First-principles data

With r2SCAN, we obtain for a Zn atom (bonded to 4 O; 3.41 Å from the defect) at interstitial H (charge -1; as a hydroxyl; nearest metals Zn at 2.4 Å, Ga at 2.7 Å, In at 2.8 Å, In at 2.9 Å and Zn at 3.3 Å) in amorphous InGaZnO4 (remark: not checked against measurements; a learned potential made the glass; metals trap two of the electrons, and in HSE06 such forms are almost never as stable as charge +1; includes a lasting rearrangement of the glass; without the cell's charged background, about 0.2 eV higher per unit of positive charge; with the core hole its sign may differ) a Zn 1s binding energy shift in the initial-state approximation, relative to the Zn mean in the pristine film of -0.17 eV and an initial-state Zn 1s core-level binding energy shift relative to the same atom in the defect-free structure of 0.33 eV.